Computed values

Calculations on LuB4 (P4/mbm) (r2SCAN structure) with PBEsol + Boltzmann transport with a constant relaxation time (remark: the same calculation in r2SCAN missed its lab check on Hall coefficients for a constant mean free path; so anisotropic that a polycrystal's value can lie far from the mean) yield an ordinary weak-field Hall coefficient at 295 K (negative if electron-like) (field along a) of -4.25 ×10⁻¹⁰ m³/C, an ordinary weak-field Hall coefficient at 295 K (negative if electron-like) (field along c) of -13.7 ×10⁻¹⁰ m³/C and an ordinary weak-field Hall coefficient at 295 K (negative if electron-like) (averaged over directions) of -7.38 ×10⁻¹⁰ m³/C.

Calculations on an O atom (bonded to 2 Ga and 1 Zn; 2.71 Å from the defect) at an O vacancy holding one H (charge +1; as H on metal; the missing O was bonded to 2 In and 1 Zn; nearest metals In at 2.0 Å, In at 2.1 Å, Zn at 2.2 Å, Zn at 3.1 Å and Ga at 3.2 Å) in amorphous InGaZnO4 of low density (5.24 g/cm³) with r²SCAN (remark: not checked against measurements; a learned potential made the glass; without the cell's charged background, about 0.2 eV higher per unit of positive charge; with the core hole its sign may differ) yield an initial-state O 1s binding-energy shift (relative to its element's mean in the defect-free film) of 0.47 eV and an initial-state O 1s binding-energy shift (relative to the same atom without the defect) of 0.19 eV.

Calculations on LaOs4B4 (P42/n) (r2SCAN structure) with r²SCAN + Boltzmann transport with a constant mean free path (remark: this method missed its lab check) yield an ordinary weak-field Hall coefficient at 295 K (negative if electron-like) (field along a) of 4.05 ×10⁻¹⁰ m³/C, an ordinary weak-field Hall coefficient at 295 K (negative if electron-like) (field along c) of 2.31 ×10⁻¹⁰ m³/C and an ordinary weak-field Hall coefficient at 295 K (negative if electron-like) (averaged over directions) of 3.47 ×10⁻¹⁰ m³/C.

With RPBE//r²SCAN+rVV10, we obtain for the etch reaction SnO2(s) + 4 Hhfac(g) → Sn(hfac)4(g) + 2 H2O(g) of bulk SnO2 (P42/mnm) (remark: only r2SCAN+rVV10 has a lab check's verdict) an overall reaction energy per atom removed of 1.14 eV.

With r²SCAN ΔSCF on r²SCAN+rVV10 geometries, we obtain for a Cl atom (bonded to Si and Co of the surface) of reacted InCl3 (split into Cl2In (on Co and Si) and Cl (on Co and Si)) on adsorbate-free CoSi<sub>2</sub>(111) cut to expose an intact Si-Co-Si sandwich layer (surface coverage 0.91 nm⁻²) (remark: its lab check passed, but had no case like this; other products may be lower) a core-level Cl 2p3/2 binding energy (from the Fermi level, calibrated to one measured line) of 198.78 eV.

With r²SCAN ΔSCF on r²SCAN+rVV10 geometries, we obtain for a Si atom (in C2H6ClSi; bonded to 2 C and Cl, and to O of the surface) of the adsorbed product of the step O-H* + SiMe3Cl → O-SiMe2Cl* + CH4 on a-SiO<sub>2</sub> functionalized with OH at 4.1 groups/nm² (surface coverage 0.69 nm⁻²) (remark: not checked against measurements; one small patch, and a learned potential made the glass; the surface is metastable, as it has a lower form; the product may have lower forms) a core-level Si 2p3/2 binding-energy shift (relative to Si bonded to 3 C and Cl in gaseous SiMe3Cl) of 0.92 eV, an initial-state part of the Si 2p3/2 shift (relative to Si bonded to 3 C and Cl in gaseous SiMe3Cl) of 1.40 eV and a final-state (screening) part of the Si 2p3/2 shift (relative to Si bonded to 3 C and Cl in gaseous SiMe3Cl) of -0.48 eV.

Calculations on an unsupported 1.73-nm-thick nanosheet with (100) faces, made of cubic Ir (Fm-3m) (9-monolayer film, J ∥ [011], 300 K) with RPBE on rescaled r²SCAN geometries (remark: not checked against measurements) yield a ballistic conductance per width (Fermi level shifted by -0.2 eV) of 35.9 G₀/nm, a ballistic conductance per width (Fermi level shifted by -0.1 eV) of 34.2 G₀/nm, a ballistic conductance per width (Fermi level shifted by +0.1 eV) of 38.2 G₀/nm and a ballistic conductance per width (Fermi level shifted by +0.2 eV) of 39.0 G₀/nm.

With RPBE//rev-vdW-DF2, we obtain for the cleavage of surface-bound SiCl into chlorine and silicon adatoms on the Si-terminated (111) face of TiSi<sub>2</sub> in the C54 structure an activation barrier from the adsorbed reactant of 0.50 eV.

With optB88-vdW//rev-vdW-DF2, we obtain for the reaction Al(CH3)Cl2* → AlCl2* + CH3* on Al/Ni-terminated NiAl(110) (remark: this method puts whole depositions too far uphill) a reaction energy (each species adsorbed separately) of 0.58 eV.

With ωB97M-V without VV10//ωB97X-D3(BJ), we obtain for gaseous B(OMe)3 (name: trimethoxyborane) (remark: not checked against measurements) a mean static electronic polarizability of 9.68 Å³.

With rev-vdW-DF2, we obtain for N in place of one Al atom in the top plane of the Al-terminated Al3Ta(110) surface (N relaxes off the site) (remark: this method missed its lab check on pure metals) a substitution energy (N taken from gaseous NH3 minus 3/2 H2, Al returned to solid Al) of 1.66 eV and a segregation energy (from the like site 5.3 Å deep, negative if this site is favored) of -0.56 eV.

With transition-state theory on r²SCAN+rVV10 (no better than guessing on published processes), we obtain for the initial uptake of MoO2Cl2 after the inhibitor aniline (100 Pa; a full layer wherever it stays) on bare Mo(110) versus 4H-SiC(0001), with one OH on each top Si atom (precursor partial pressure 10 Pa) (remark: this method missed its lab check on sticking probabilities; first steps on ideal surfaces, not a film's selectivity; the limits are for a further step that takes 1 s or no time; this approach missed its lab check on selectivity; uptake on Mo(110) may be too high; uptake on hydroxylated SiC is rough) a lower limit of log10 of the uptake rate on Mo(110) over that on hydroxylated SiC (250 °C) of 0.9, a lower limit of log10 of the uptake rate on Mo(110) over that on hydroxylated SiC (400 °C) of -1.4, a lower limit of log10 of the uptake rate on Mo(110) over that on hydroxylated SiC (550 °C) of -0.9, a upper limit of log10 of the uptake rate on Mo(110) over that on hydroxylated SiC (250 °C) of 8.4, a upper limit of log10 of the uptake rate on Mo(110) over that on hydroxylated SiC (400 °C) of 7.8 and a upper limit of log10 of the uptake rate on Mo(110) over that on hydroxylated SiC (550 °C) of 7.3.

With ωB97X-D3(BJ), we obtain for gaseous CF3CH=CF2⁺ (doublet, cation of: 1,1,3,3,3-pentafluoropropene) a highest Hirshfeld spin population on one F atom of 0.07, a lowest Hirshfeld spin population on one C atom that bears no H of 0.03, a highest Hirshfeld spin population on one C atom that bears no H of 0.22 and a Hirshfeld spin population on the CH group of 0.57.

With r²SCAN+rVV10, we obtain for a shorted capacitor of tetragonal (P4mm) PbTiO3 (001) between Pt(001) electrodes (17 cation planes thick, ending in PbO, fcc Pt strained to fit the film, abrupt single-domain model, with La in place of all the outermost cations at its top interface, polarized toward the top interface) (remark: not checked against measurements; carriers spilled into the film in r2SCAN+rVV10, so barriers and fields reflect a pinned band edge, not the interface) an out-of-plane electric field in the film (negative if it opposes the polarization) of -4.7 MV/cm.

Calculations on loss of NH<sub>2</sub> from gas-phase CuF(NH<sub>2</sub>)⁺ to form CuF⁺ with ωB97M-V//ωB97X-D3(BJ) (remark: not checked against measurements; a ground state's spin is unsure) yield a dissociation energy at 0 K of 3.08 eV.

Calculations on slip by 1/3[-12-10] on (10-10) in AlN (P63mc) (between atomic planes 1.79 Å apart, with 2×10²⁰ free holes per cm³) with HSE06 on r²SCAN geometries (remark: not checked against measurements) yield a unstable stacking fault energy (relaxed only along the normal) of 2748 mJ/m².